Calculated properties

crystal  space group  system  theory  remark  result
BiGaIn6  #123  neutral Bi-on-Ga antisite, 32-atom host supercell  PBEsol  -  electronic density of states near the Fermi level (within about 0.4 eV) 0.488 states/eV per atom
YAgS2  P2/m  (100) surface, 13.0 Å film  HSE06  -  electron affinity χ 2.42 eV
BaPt3  C2/m  -  r²SCAN  -  cell parameter a 9.719 angstrom; cell length b 5.612 angstrom; unit-cell edge length c 9.515 angstrom
Cu2AgPS4  #31  substitutional Pt on the Cu site, 1/8 substitution  HISS  doubtful  calculated largest energy gap near the Fermi level 1.761 eV